Computed values

| formula | symmetry | system | functional | index of refraction at λ = 589 nm (HSE06, if hν is below the direct bandgap) | 589 nm birefringence with the HSE06 hybrid functional (if the photon energy is less than the direct gap) |
|---|---|---|---|---|---|
| Li2BaW2O8 | C2/c | wavelength: 589 | HSE06 with independent particles, at 589 nm | 1.76 | 0.047 |
| Ga3B17N18 | Amm2 | wavelength: 589 | HSE06 with independent particles, at 589 nm | 1.69 | 0.277 |